DFT results

At the PET-OMat-S (machine-learned potential) level, La2RhNiB2N2 (space group P-4m2) shows an elastic stiffness constant C44 of 72.44 GPa, a ν (Hill average) of 0.311, a longitudinal wave speed c_L in a polycrystal of 5.715 km/s, a transverse elastic wave velocity in the polycrystal of 2.994 km/s and a Debye temperature Θ_D from the average sound velocity of 417.7 K. At the PET-OMat-S (machine-learned potential) level, Ti2Mo2C3 (space group R-3m) shows an elastic stiffness constant C44 of 37.42 GPa, a ν (Hill average) of 0.347, a longitudinal wave speed c_L in a polycrystal of 6.482 km/s, a transverse elastic wave velocity in the polycrystal of 3.139 km/s and a Debye temperature Θ_D from the average sound velocity of 465.3 K. According to MACE-MPA-0 (machine-learned potential), TaW2C2 (space group R-3m) has an elastic stiffness constant C44 of 156.6 GPa, a ν (Hill average) of 0.315, a longitudinal wave speed c_L in a polycrystal of 5.790 km/s, a transverse elastic wave velocity in the polycrystal of 3.008 km/s and a Debye temperature Θ_D from the average sound velocity of 438.2 K. At the PET-OMat-S (machine-learned potential) level, MnO3Zn2 (space group P-3m1) shows an elastic stiffness constant C44 of 48.96 GPa, a ν (Hill average) of 0.347, a longitudinal wave speed c_L in a polycrystal of 6.137 km/s, a transverse elastic wave velocity in the polycrystal of 2.970 km/s and a Debye temperature Θ_D from the average sound velocity of 451.8 K. According to MACE-MPA-0 (machine-learned potential), Hf3MgN4 (space group I4/mmm) has an elastic stiffness constant C44 of 135.3 GPa, a ν (Hill average) of 0.253, a longitudinal wave speed c_L in a polycrystal of 6.086 km/s, a transverse elastic wave velocity in the polycrystal of 3.500 km/s and a Debye temperature Θ_D from the average sound velocity of 516.0 K. At the PET-MAD-S 1.6 (machine-learned potential) level, Ra4SrTe5 (space group R-3m) shows an elastic stiffness constant C44 of 20.30 GPa, a ν (Hill average) of 0.273, a longitudinal wave speed c_L in a polycrystal of 2.745 km/s, a transverse elastic wave velocity in the polycrystal of 1.534 km/s and a Debye temperature Θ_D from the average sound velocity of 142.2 K. According to PET-MAD-S 1.6 (machine-learned potential), F6LiPbRb (space group P312) has an elastic stiffness constant C44 of 14.13 GPa, a ν (Hill average) of 0.302, a longitudinal wave speed c_L in a polycrystal of 3.141 km/s, a transverse elastic wave velocity in the polycrystal of 1.673 km/s and a Debye temperature Θ_D from the average sound velocity of 213.6 K. According to SevenNet-0 (machine-learned potential), Ba3YZn4 (space group P4/mmm) has an elastic stiffness constant C44 of 11.23 GPa, a ν (Hill average) of 0.299, a longitudinal wave speed c_L in a polycrystal of 2.814 km/s, a transverse elastic wave velocity in the polycrystal of 1.506 km/s and a Debye temperature Θ_D from the average sound velocity of 159.4 K.